We ran BEEF-vdW on Ga₆Fe₆Mn [Immm] and found that its DOS within ~0.4 eV of EF is 0.520 states/eV per atom, its spin polarisation near the Fermi level is -30.98 % and its highest spin moment of any atom is 3.676 μ_B.